Calculations on rhombohedral Ta3NbCo8 (space group R3m) (ferromagnetic configuration) with PBE yield a magnetization M of 0.09 Bohr magnetons per atom.
With AM05, we obtain for tetragonal CdZnTe2 (space group P-4m2) a hole conductivity effective mass (directional harmonic mean) of 0.169 m_0.
Calculations on orthorhombic Ga2Al2SbAs3 (space group Fmm2) with GW (G0W0 from PBEsol) yield a calculated band gap Eg of 1.16 eV.
With MS2, we obtain for orthorhombic NbSi3C2Ge2 (space group Amm2) (at a pressure of 10 GPa) a DOS near EF (about ±0.2 eV) of 0.290 states/eV per atom.